Simulation summary

(100) monoclinic MgPb surface (C2/m, no. 12), 11.0 Å film by PET-OMAD-S (machine-learned potential) → surface formation energy 0.4 J/m²
WNbSi4 (I41/amd), (001) surface, 8.0 Å film by r2SCAN meta-GGA (remark: doubtful: it includes the strain energy of another functional's geometry) → surface formation energy 2.2 J/m²
(010) orthorhombic ordered PdSi₀.₅Ge₀.₅ surface (Pmc2₁, no. 26), 12.3 Å film by DFT-LDA (remark: doubtful: it includes the strain energy of another functional's geometry) → surface formation energy 1.9 J/m²
(110) tetragonal ordered Hf₀.₅Ti₀.₅O₂ surface (I4₁/amd, no. 141), 7.1 Å film by DFT-LDA (remark: doubtful: it includes the strain energy of another functional's geometry) → surface formation energy 1.3 J/m²
(110) zincblende GaN surface, 8.0 Å film by r2SCAN meta-GGA (remark: doubtful: it includes the strain energy of another functional's geometry) → surface formation energy 2.0 J/m²
(111) L12 MnPt₃ surface (Pm-3m, no. 221), 8.9 Å film by r2SCAN+rVV10 (remark: doubtful: it includes the strain energy of another functional's geometry) → surface formation energy 2.1 J/m²
(010) monoclinic ordered Ta₀.₅Nb₀.₅P surface (Pc, no. 7), 4.7 Å film by PET-OMAD-S (machine-learned potential) → surface formation energy 2.3 J/m²
(10-10) hexagonal ReB₂ surface (P6₃/mmc, no. 194), 7.5 Å film by DFT (PBEsol) → surface formation energy 3.6 J/m²
(010) monoclinic MgAl₅ surface (C2/m, no. 12), 8.8 Å film by r2SCAN meta-GGA → surface formation energy 1.0 J/m²
(100) orthorhombic ordered Mg₀.₂Cd₀.₈S₀.₂Se₀.₈ surface (Imm2, no. 44), 8.5 Å film by PET-OMAD-S (machine-learned potential) → surface formation energy 0.4 J/m²
(100) pyrite-type PdSe₂ surface, 9.3 Å film by DFT (PBE) → surface formation energy 0.2 J/m²
(11-20) Li3N-type Na₃N surface, 6.6 Å film by DFT (PBEsol) → surface formation energy 0.4 J/m²
(11-20) rhombohedral ZnSiN₂ surface (R-3m, no. 166), 4.3 Å film by DFT (PBE) → surface formation energy 2.3 J/m²
(100) orthorhombic TiMn₂Sn surface (Ama2, no. 40), 8.8 Å film by PW91 (remark: doubtful: it includes the strain energy of another functional's geometry) → surface formation energy 1.3 J/m²
(001) orthorhombic S surface (Cmmm, no. 65), 7.7 Å film by DFT-LDA → surface formation energy 0.4 J/m²
(101) tetragonal BaCr₂As₂ surface (I4/mmm, no. 139), 3.8 Å film by DFT (PBE) (remark: not the ground state; doubtful: it includes the strain energy of another functional's geometry) → surface formation energy 0.9 J/m²